Task: estimate the r²SCAN+rVV10 result for the ligand transfer F* + HCl → Cl* + HF, which hands Cl to the added Al atom (originally bonded to 5 F) on AlF3/α-AlF3(01-12) with one AlF3 unit added (in-plane supercell area: 1.92 nm2) (remark: not checked against measurements).
Answer: adsorption energy before reaction (negative if bound) -1.08 eV, reaction energy (from the separated reactants to the separated products) 0.31 eV, reaction energy (from the separated reactants to the adsorbed products, before desorption) 0.06 eV and desorption energy of the gaseous product 0.26 eV

Q: What does HSE06-D3(BJ)//r²SCAN+rVV10 with a ωB97M-V cluster correction give for the etch step Cl2(g) → Cl (on the site's neighbour Si) + Cl (on the site's own Si), with the surface's Si-Si parted (the first reaction of Cl2 near the Si-O back bond of (*O)(*Si)(*SiCl)SiCl; O inserted in one of its back bonds) on Cl/Si(100)-(2×1) with Cl-Si-Si-Cl dimers (lateral cell size: 1.18 nm²) (remark: not checked against measurements)?
A: The adsorption energy before reaction (negative if bound) is -0.18 eV and the reaction energy (from the separated reactants to the product) is -2.47 eV.

Task: estimate the RPBE//r²SCAN+rVV10 result for the etch step (*Si)2(*SiH)GeH + Cl2(g) → (*Si)2GeHCl + *SiHCl (Cl2 breaking the Ge-Si dimer bond) on Si0.5Ge0.5(100)-(2×1), with one H on each dimer atom (at a site where one Ge atom starts bonded to H at 1.54, Si at 2.40, Si at 2.41, Si at 2.44 Å, 1.22 nm² cell) (remark: not checked against measurements; one random arrangement of the alloy).
Answer: adsorption energy before reaction (negative if bound) 0.09 eV, reaction energy (from the separated reactants to the product) -2.33 eV and reaction energy (from the separated reactants to the product, at the best site found) -2.51 eV

Q: What does rev-vdW-DF2//r²SCAN+rVV10 give for the reaction PH3(g) → PH2* + H* (dissociative adsorption) at two atoms of one trimer (bare As and bare As) on clean GaAs(111)B-2×2 (1.66 nm² cell) (remark: not checked against measurements)?
A: The adsorption energy before reaction (negative if bound) is -0.23 eV and the reaction energy (from the separated reactants to the product) is 0.02 eV.

Q: What does rev-vdW-DF2//r²SCAN+rVV10 give for the reaction MoCl5 → MoCl4* + Cl* (dissociative adsorption) on uncovered Ru(0001) surface (1.01 nm² simulation cell) (remark: not checked against measurements)?
A: The adsorption energy before reaction (negative if bound) is -5.23 eV and the reaction energy (from the separated reactants to the product, at the best site found) is -5.90 eV.

Task: estimate the rev-vdW-DF2//r²SCAN+rVV10 result for the ligand transfer F* + Si(CH3)4 → CH3* + SiF(CH3)3, which hands CH3 to a top Sr atom (originally bonded to 7 F) on SrF2(111) (1.29 nm² cell) (remark: not checked against measurements).
Answer: adsorption energy before reaction (negative if bound) -0.29 eV, reaction energy (from the separated reactants to the separated products) 1.56 eV, reaction energy (from the separated reactants to the adsorbed products, before desorption) 1.09 eV and desorption energy of the gaseous product 0.47 eV

Task: estimate the RPBE//r²SCAN+rVV10 result for the etch step (*O)2SiF2 + HCl(g) → (*O)SiClF2 + *OH (HCl breaking the Si-O back bond) on α-quartz SiO2(0001) with 9.7 F per nm² (1.44 nm² cell) (remark: not checked against measurements).
Answer: adsorption energy before reaction (negative if bound) 0.09 eV, reaction energy (from the separated reactants to the product) 0.99 eV and reaction energy (from the separated reactants to the product, at the best site found) 0.49 eV

Q: What does rev-vdW-DF2//r²SCAN+rVV10 give for the reaction NH3(g) + CH3* → NH2* + CH4(g) (exchange with a surface group; the molecule's H atom bonds to the surface group's C atom, and the rest of the molecule stays on the surface) at a surface Ga atom on otherwise H-passivated GaN(0001) slab in which one Al replaces the nearest like top-layer atom not bonded to the reactive site (three-quarters of the surface atoms H-terminated, an adjacent Ga among them, A = 1.05 nm² per cell) (remark: not checked against measurements)?
A: The adsorption energy before reaction (negative if bound) is -1.79 eV, the reaction energy (from the separated reactants to the separated products) is -0.78 eV and the reaction energy (from the separated reactants to the adsorbed products, before desorption) is -0.54 eV.

Q: What does HSE06-D3(BJ)//r²SCAN+rVV10 give for the reaction O-H* + TaCl5 → O-TaCl4* + HCl (first ligand exchange) on amorphous Ta2O5 with 4.7 OH groups per square nanometer (1.27 nm² simulation cell) (remark: not checked against measurements; one patch of a glass that a learned potential made; other bonds change too)?
A: The adsorption energy before reaction (negative if bound) is -2.77 eV, the reaction energy (from the separated reactants to the separated products) is -1.75 eV, the reaction energy (from the separated reactants to the adsorbed products, before desorption) is -2.27 eV and the desorption energy of the gaseous product is 0.52 eV.

Q: What does rev-vdW-DF2//r²SCAN+rVV10 give for the etch step (*N)2(*NH)Si(SH) + H2O(g) → (*N)2(*NH)Si(OH) + H2S(g) (H2O replacing SH) on NH2/NH-terminated β-Si3N4(0001) (6.0 NH2/nm², 6.0 NH/nm²) (lateral cell size: 1.50 nm²) (remark: not checked against measurements)?
A: The adsorption energy before reaction (negative if bound) is -0.39 eV, the reaction energy (from the separated reactants to the separated products) is -0.60 eV, the reaction energy (from the separated reactants to the adsorbed products, before desorption) is -0.93 eV and the desorption energy of the gaseous product is 0.33 eV.

Q: What does RPBE//r²SCAN+rVV10 give for the reaction O-Ti(OiPr)3* + H2O → O-Ti(OH)(OiPr)2* + iPrOH (co-reactant's ligand exchange; following O-H* + Ti(OiPr)4 → O-Ti(OiPr)3* + iPrOH; the grafted Ti is bonded to one O and one OH of the surface) on hydroxylated anatase TiO2(001) with 4.7 terminal OH/nm² (1.28 nm² simulation cell) (remark: not checked against measurements)?
A: The adsorption energy before reaction (negative if bound) is -0.26 eV and the reaction energy (from the separated reactants to the separated products, at the best site found) is 0.27 eV.

Task: estimate the ωB97M-V//r²SCAN+rVV10 result for the ligand transfer O* + COF2 → O-COF* + F*, which hands F to a top In atom (originally bonded to 5 O) on In2O3 (bixbyite), (111) surface, no adsorbates (in-plane supercell area: 1.78 nm2) (remark: not checked against measurements).
Answer: adsorption energy before reaction (negative if bound) -1.51 eV and reaction energy (from the separated reactants to the product) -1.44 eV

Task: estimate the rev-vdW-DF2//r²SCAN+rVV10 result for the ligand transfer F* + SiCl4 → Cl* + SiFCl3, which hands Cl to a top Zr atom (originally bonded to 5 F and 3 O) on fluorinated monoclinic ZrO2(-111), with 18.0 F per nm² (1.33 nm² cell) (remark: not checked against measurements; the starting site has a lower form; the surface is metastable, as it has a lower form).
Answer: adsorption energy before reaction (negative if bound) -0.35 eV, reaction energy (from the separated reactants to the separated products) -0.08 eV and reaction energy (from the separated reactants to the adsorbed products, before desorption) 0.20 eV

Q: What does HSE06-D3(BJ)//r²SCAN+rVV10 give for the reaction SiCl4(g) → SiCl3* + Cl* (dissociative adsorption) at two bonded surface atoms (bare Ge and bare Ge) on otherwise H-terminated Ge(110) (1.36 nm² simulation cell) (remark: not checked against measurements)?
A: The adsorption energy before reaction (negative if bound) is -0.53 eV and the reaction energy (from the separated reactants to the product) is -1.76 eV.

Q: What does RPBE//r²SCAN+rVV10 give for the etch step *AlF2 + HF(g) → *AlF2-F + H (on 1 N) (HF splitting its H-F bond) on AlN(0001), with three F for every four top Al atoms (lateral cell size: 1.00 nm²) (remark: not checked against measurements; the polar slab has an unscreened field)?
A: The adsorption energy before reaction (negative if bound) is -1.07 eV.

Task: estimate the HSE06-D3(BJ)//r²SCAN+rVV10 result for the reaction PH3(g) → PH2* + H* (dissociative adsorption; PH2 goes to the Ga atom and H to the P atom) at the two atoms of one dimer (bare Ga and bare P) on clean GaP(001)-(2×4) in the mixed-dimer model (2.36 nm² simulation cell) (remark: not checked against measurements).
Answer: adsorption energy before reaction (negative if bound) -0.77 eV and reaction energy (from the separated reactants to the product) -1.04 eV